First-principles data

Formula; Symmetry; System; Method; Remark; Result
bare Ru(0001) surface versus a methylated amorphous SiO2 surface used to model SiOCH, with 2.8 Si-CH3 and 1.4 OH per nm²; -; "initial uptake of bis(ethylcyclopentadienyl)ruthenium after the inhibitor butylphosphonic acid (100 Pa; a layer with a one-molecule gap in each cell wherever it stays, which leaves SiOCH with none), precursor partial pressure 10 Pa"; transition-state theory on rev-vdW-DF2//r²SCAN+rVV10 (no better than guessing on published processes); "this method missed its lab check on sticking probabilities; first steps on ideal surfaces, not a film's selectivity; one patch of a glass that a learned potential made; the slab may have a lower form; this approach missed its lab check on selectivity; uptake on Ru(0001) is rough; uptake on SiOCH may be too high"; log10 of the uptake rate on Ru(0001) over that on SiOCH (250 °C) -1.3
the gas-phase reaction Hf(CH3O)3Cp + SiH3OH → Hf(OSiH3)(CH3O)3 + CpH; -; "second reactant: a molecular model of a lone silanol, in its smallest model; surface modeled: silica"; PW6B95-D3(BJ)//ωB97X-D3(BJ); not checked against measurements; activation enthalpy at 298 K (from separated reactants, singlet path) 48.5 kJ/mol
rhombohedral LN; No. 161; LiNbO3-type, uniaxial tension along [10-10], other stress components relaxed; r2SCAN; -; lowest phonon frequency (over a small supercell's wavevectors without the translations, negative if imaginary, at 8.8% tensile strain) 2.73 THz
gaseous Ni(NH2)2; -; name: diamidonickel; PBE0-D3(BJ)//ωB97X-D3(BJ); not checked against measurements; "vertical ionization energy 8.22 eV; vertical electron affinity 1.02 eV"
W_Ni in δ-Ni2Si(100) (Ni-terminated, 3.8 Å below the surface); -; cell edges b₀ < a₀ < c₀; r²SCAN+rVV10 on rescaled rev-vdW-DF2 geometries; "the same calculation in rev-vdW-DF2 missed its lab check on pure metals; the clean slab may be magnetic"; substitution energy (W taken from solid W, Ni returned to ferromagnetic solid Ni) 1.98 eV
hydrogenated amorphous silicon-carbon alloy (a-SiC:H) with 42 at.% H (model composition Si40C44H60); -; reaction Si-C + H2O → Si-OH + H-C of one molecule with one Si-C bond, search over bonds of this kind, lowest result; PBE0-D3(BJ) on r²SCAN+rVV10 geometries; "the same calculation in r2SCAN+rVV10 missed its lab check on reaction energies; the glass is a bond-switching model"; reaction energy (from the free gas and the empty glass, negative if favourable) -1.56 eV
amorphous Al2O3 with 7.2 OH per nm²; -; "reaction [C5H7O2]* + MoO2Cl2 → Cl* + [C5H7O2]MoO2Cl* at a full inhibitor layer of acetylacetone (enol) (bound by Hacac + OH* → C5H7O2* + H2O; 3.6 per nm²), less one molecule per cell,, 1.11 nm² cell"; HSE06-D3(BJ)//r²SCAN+rVV10; "not checked against measurements; a surface atom is drawn up, over an unknown barrier; from a constrained structure, not a true saddle; one patch of a glass that a learned potential made; the slab has a lower form; the top may be a constrained point on the way into the layer"; "transition-state energy (relative to the separated reactants) 0.10 eV; activation barrier (from the adsorbed state) 0.56 eV"
gas-phase dissociative ionization e⁻ + Mo(NtBu)2Br2 → Mo(NtBu)Br2 + NtBu⁺ (rearranged) + 2 e⁻; -; -; ωB97M-V//ωB97X-D3(BJ); "not checked against measurements; the double hybrid and the other functionals disagree"; thermochemical threshold energy at 0 K 10.19 eV
gas-phase dissociative electron attachment e⁻ + SiF2(OEt) → SiF2 + OEt⁻; -; -; r²SCAN-D4//ωB97X-D3(BJ); not checked against measurements; thermochemical threshold energy at 0 K 1.47 eV
clean (0001) surface of ruthenium; -; "reaction Ti(NMe2)4 → Ti(NMe2)3* + NMe2* (Ti(NMe2)4 = tetrakis(dimethylamido)titanium) at a full inhibitor layer of aniline (bound by aniline → C6H6N* + ½ H2; 1.9 per nm²), A = 1.57 nm² per cell"; r²SCAN+rVV10; not checked against measurements; reaction energy (from the separated reactants to the adsorbed products) -0.66 eV
gas-phase reaction MoH2Cp2 + Si(NH2)4 → MoH2(NHSi(NH2)3)Cp + CpH; -; "second reactant: a molecular model of an amino group; surface modeled: silicon nitride"; ωB97X-D3(BJ); the new group bends back onto the metal, which a surface may not allow; "Mo-N distance (new bond in the first product) 1.99 Å; Mo-N Mayer bond order (new bond in the first product) 0.86; Hirshfeld charge on the Mo in the first product 0.41 e"
anatase TiO2; I41/amd; interstitial Ag; r2SCAN; -; "Bader charge of the Ag atom (defect charge +3) 1.14 e; Bader charge of the Ag atom (defect charge +2) 0.89 e; Bader charge of the Ag atom (defect charge +1) 0.60 e"
polar orthorhombic (space group No. 29) HfO2 co-substituted with Y (6.25% of cation sites) and Ti (3.12% of cation sites) plus compensating O-site vacancies (1.56% of O sites); -; no applied stress, random alloy modelled by one Hf29Y2TiO63 SQS, single-domain, axis convention: 1 the longest axis, 3 parallel to P on the fluorite-referenced branch; LDA; not checked against measurements; "elastic constant C11 406 GPa; elastic constant C22 401 GPa; elastic constant C33 399 GPa; elastic constant C23 141 GPa; elastic constant C13 136 GPa; elastic constant C12 167 GPa"
aqueous [Mn(C3H4N2)(OH)(H2O)4]⁺; -; "octahedral, sextet, ligand bound by 1 ring N, protonated at ring N; ligand, in any protonation state: pyrazole"; B3LYP-D4/C-PCM with no outer waters; -; "bond length from Mn to the ligand's ring N 2.225 Å; bond length from Mn to hydroxide 2.053 Å; shortest bond length from Mn to water 2.275 Å; longest bond length from Mn to water 2.284 Å"
CH3OH* decomposition to CH3O* + H* on the Si termination of C49-TiSi2(021) in the a < c < b cell setting; -; -; RPBE//rev-vdW-DF2; -; "activation barrier from the adsorbed reactant 0.69 eV; energy of the transition state relative to the gas-phase reactant 0.63 eV"
monoclinic hafnia; -; interstitial N, net magnetization 1 μB (q = -2), 0 μB (q = -3); DD-r²SCAN; "one charge is never the lowest (negative U); the same atoms are lower as another defect; the carrier changes its orbital on the way; the host also self-traps holes; such barriers missed their lab check, and real ones can be far lower"; Marcus capture barrier (hole capture at charge -3) 0.39 eV
an isolated pair of neutral V and Ag atoms; -; lowest electronic state found, relative to the separate atoms; scalar-relativistic ωB97M-V; not checked against measurements; "interaction energy (2 Å apart) 0.695 eV; interaction energy (2.2 Å apart) -0.709 eV; interaction energy (2.4 Å apart) -1.290 eV"
reaction Ir(acac)3(g) + 9/2 H2(g) → Ir(s) + 3 CH3CHCH2(g) + 3 CH2CO(g) + 3 H2O(g); -; acac: acetylacetonate; r²SCAN+rVV10//rev-vdW-DF2; this method missed its lab check, putting depositions too far uphill; "electronic reaction energy 3.05 eV; reaction free energy with each gas at 1 bar (200 °C) -0.53 eV; reaction free energy with each gas at 1 bar (300 °C) -1.32 eV; reaction free energy with each gas at 1 bar (400 °C) -2.09 eV"
FeB-type titanium monosilicide; No. 62; -; rev-vdW-DF2; -; volume 14.8 Å³ per atom
clean (0001) surface of cobalt; -; "reaction CoCp2 → C10H9Co* + H* (by C-H scission; CoCp2 = bis(cyclopentadienyl)cobalt) at a full inhibitor layer of (dimethylamino)trimethylsilane (bound by SiMe3(NMe2) → SiC5H14N* + ½ H2; 2.0 per nm²), A = 1.47 nm² per cell"; rev-vdW-DF2//r²SCAN+rVV10; "not checked against measurements; the inhibitors move aside, over an unknown barrier"; "transition-state energy (relative to the separated reactants) -0.26 eV; shift of the transition-state energy by the inhibitor (inhibited less uninhibited surface, each at its best site) 0.79 eV"
SiI2OC(CH3)(CHC(CH3)(O))(a) fragmentation to acac(a) + SiI2(a) on (111)-oriented CoSi2 with a terminating layer of Si; -; acac: acetylacetonate; harmonic transition-state theory on optB88-vdW//rev-vdW-DF2; the same calculation in rev-vdW-DF2 missed its lab check on barriers; "log10 of the forward rate constant in s⁻¹ (200 °C) 8.6; log10 of the forward rate constant in s⁻¹ (300 °C) 9.7; log10 of the forward rate constant in s⁻¹ (400 °C) 10.4; log10 of the backward rate constant in s⁻¹ (300 °C, per site at unit coverages) 11.0"
cleavage of hydrogen from surface-bound CH3C, with CH2C and H both staying adsorbed, on NbSi2(10-12) terminated by silicon; -; -; rev-vdW-DF2; "this method missed its lab check; the barrier may be too low, as DFT didn't follow the whole path"; activation barrier from the adsorbed reactant 0.81 eV
a-InGaZnO (In:Ga:Zn = 1:1:4); -; "O atom (of a hydroxyl; neighbours Zn at 2.16 Å (which has 5 O), In at 2.20 Å (6 O), In at 2.26 Å (6 O); H at 0.977 Å; 0.98 Å from the defect) at interstitial H (charge +1; as a hydroxyl; nearest metals Zn at 2.5 Å, Zn at 2.5 Å, In at 2.6 Å, Zn at 2.7 Å and In at 2.7 Å)"; r²SCAN ΔSCF; "a learned potential made the glass; includes a lasting rearrangement of the glass; without the cell's charged background, about 0.2 eV higher per unit of positive charge"; core-level O 1s binding-energy shift (relative to its element's mean in the defect-free film) 1.44 eV
clean (110) surface of molybdenum; -; reaction phenol → C6H5O* + H* (by C-H scission), 10 Pa gas pressure, 1.12 nm² cell; transition-state theory on optB88-vdW//r²SCAN+rVV10; "r2SCAN+rVV10 missed its lab check on sticking probabilities; assumes that the H is carried off; with estimated vibrations"; "log10 of the net rate per site in s⁻¹, ignoring competing reactions (150 °C) 3.5; log10 of the net rate per site in s⁻¹, ignoring competing reactions (250 °C) 4.3; log10 of the net rate per site in s⁻¹, ignoring competing reactions (350 °C) 4.3; log10 of the net rate per site in s⁻¹, ignoring competing reactions (450 °C) 4.3"
oxygen vacancy point defect in non-crystalline In2O3; -; simulation cell of 180 atoms, sample ID 4; r2SCAN; "a learned potential made the glass; not checked against measurements; the RPA puts such levels lower in energy; corrected for the glass's own relaxation; the neutral vacancy may ionise in a larger cell"; transition level below conduction band (+2/0, between each charge's most stable site) -0.73 eV
the product complex of the gas-phase ligand exchange RhF6 + AlH3 → RhHF5 + AlH2F; -; quartet; PW6B95-D3(BJ)//ωB97X-D3(BJ); not checked against measurements; enthalpy at 298 K relative to the separated reactants -636.6 kJ/mol
a-InGaZnO (In:Ga:Zn = 1:2:1); -; "In atom (with a share of the trapped electrons; neighbours O at 2.14, 2.21, 2.33 and 2.42 Å; nearest metal Zn at 2.57 Å; 2.78 Å from the defect) at interstitial H (charge -1; as a hydroxyl; nearest metals Ga at 2.5 Å, Ga at 2.6 Å, Zn at 2.6 Å, In at 2.8 Å and Ga at 2.8 Å)"; LAK ΔSCF on r²SCAN geometries; "not checked against measurements; a learned potential made the glass; it may ionize in a larger cell; metals trap two of the electrons, and in HSE06 such forms are almost never as stable as charge +1; without the cell's charged background, about 0.2 eV higher per unit of positive charge"; core-level In 3d binding-energy shift (relative to its element's mean in the defect-free film) -0.84 eV
β-Si3N4(0001) with 6.0 OH and 6.0 NH per nm², carrying the product of O-H* + MoF6 → O-MoF5* + HF; -; H2 adsorbed, A = 1.50 nm² per cell; transition-state theory on rev-vdW-DF2//r²SCAN+rVV10; "not checked against measurements; the slab has a lower form"; "log10 of the rate constant of molecular desorption in s⁻¹ (350 °C) 13.0; log10 of the rate constant of molecular desorption in s⁻¹ (450 °C) 13.0"
gaseous Fe(C4H6)(CO)2⁻; -; doublet, anion of: (butadiene)dicarbonyliron; ωB97X-D3(BJ); -; "lowest Hirshfeld spin population on one carbonyl ligand -0.11; highest Hirshfeld spin population on one carbonyl ligand -0.10"
dehydrated a-SiO2 (1.4 free OH nm⁻², strained and exposed Si); -; AsH3 adsorbed, 10 Pa gas pressure, 1.45 nm² cell; transition-state theory on HSE06-D3(BJ)//r²SCAN+rVV10; "not checked against measurements; one patch of a glass that a learned potential made; the slab has a lower form"; log10 of the equilibrium fractional coverage by the intact molecule, ignoring reactions (250 °C) -7.0
a-InGaZnO (In:Ga:Zn = 2:3:1); -; "O atom (neighbours Ga at 1.96 Å (which has 3 O), Zn at 1.97 Å (4 O), Ga at 2.03 Å (5 O), In at 2.19 Å (5 O); 2.45 Å from the defect) at an O vacancy (charge +1; the missing O was bonded to 1 In and 2 Ga; nearest metals Ga at 1.8 Å, In at 2.3 Å, Ga at 2.6 Å, Ga at 3.4 Å and Ga at 3.8 Å)"; r2SCAN; "a learned potential made the glass; this form is never the stable one in HSE06"; "net s spin on the atom (in its PAW sphere) 0.017 electrons; net p spin on the atom (in its PAW sphere) 0.063 electrons"
all-amorphous Al2O3-on-SiO2 stack; -; "Al atom (bonded to 4 O at 1.74 to 1.82 Å; 4.7 Å from the defect's centre; 1.9 Å into the amorphous Al2O3 from the interface) at interstitial H (charge +1; 1.9 Å into the amorphous SiO2 from the interface) in a stack"; HSE06; one small model of the interface; intrinsic-atomic-orbital (IAO) charge of Al (ground state) 1.37 e